DFT results

[HSE06 ΔSCF on r2SCAN+rVV10 geometries] hydroxylated m-ZrO₂(1̄11) at a bridging OH coverage of 4.5 nm⁻², surface Zr atom (bonded to 6 O, and to C of the adsorbate; 1.6 Å below the adsorbate-free surface's top heavy atom) beside intact adsorbed Pt(MeCp)Me3, adsorbate coverage of 0.75 per nm² (remark: its lab check passed, but had no case like this; its calibration, in a metal, may not carry over; less sure for a transition metal in a compound): core-level Zr 3d5/2 binding energy (from the vacuum level of the adsorbate-free surface, calibrated to one measured line) = 185.83 eV
[HSE06 ΔSCF on r2SCAN+rVV10 geometries] amorphous Al2O3 with 7.2 OH per nm², Zr atom (bonded to 4 N, and to O of the surface) of intact adsorbed Zr(NEtMe)4, coverage 0.45 per nm² (remark: its lab check passed, but had no case like this; one small patch, and a learned potential made the glass; the surface is metastable, as it has a lower form; its calibration, in a metal, may not carry over; at best metastable, as a reacted form is lower; a bond of the surface opens; less sure for a transition metal in a compound): core-level Zr 3d5/2 binding energy (from the vacuum level of the adsorbate-free surface, calibrated to one measured line) = 185.97 eV
[PBEsol ΔSCF on r2SCAN+rVV10 geometries] β-Si3N4(0001) with 6.0 NH2 and 6.0 NH per nm², Zr atom (in a molecule with no bond to the surface; bonded to 3 N and 5 C) of intact adsorbed ZrCp(NMe2)3, coverage 0.67 per nm² (remark: its lab check passed, but had no case like this; its calibration, in a metal, may not carry over; less sure for a transition metal in a compound): core-level Zr 3d5/2 binding energy (from the vacuum level of the adsorbate-free surface, calibrated to one measured line) = 184.60 eV
[PBEsol ΔSCF on r2SCAN+rVV10 geometries] bare m-HfO₂(1̄11) surface, Zr atom (bonded to 3 N and 5 C, and to 2 O of the surface) of intact adsorbed ZrCp(NMe2)3, adsorbate coverage of 0.76 per nm² (remark: its lab check passed, but had no case like this; its calibration, in a metal, may not carry over; less sure for a transition metal in a compound): core-level Zr 3d5/2 binding energy (from the vacuum level of the adsorbate-free surface, calibrated to one measured line) = 185.92 eV